Calculated properties

compound, symmetry, theory, magnetic moment [μ_B/atom]
ZnSO4 (zinc sulphate), #19, HSE, 0.0
Cs2SiP2, Ibam, r2SCAN+rVV10, 0.0